K3Ag3Bi2 [R-3m] / r2SCAN+rVV10 shifted to the HSE06 gap / n(0) 3.17 / high-frequency relative permittivity 10.0 / refractive index n (λ = 589 nm) 4.90 / birefringence Δn at long wavelengths 0.228 / birefringence (λ = 589 nm) 1.825 / lowest photon energy with direct absorption coefficient α_dir ≥ 1 μm⁻¹ 1.50 eV
Ca2MnBr6 [P-31m] / r2SCAN+U+rVV10 shifted to the HSE06 gap / n(0) 1.82 / high-frequency relative permittivity 3.31 / refractive index n (λ = 589 nm) 1.86 / birefringence Δn at long wavelengths 0.035 / birefringence (λ = 589 nm) 0.038 / Abbe number V_d 34